DFT results

Calculations on Mn3Ir in Pm-3m with rSCAN yield a magnetic moment per atom of 3.04 Bohr magnetons per atom.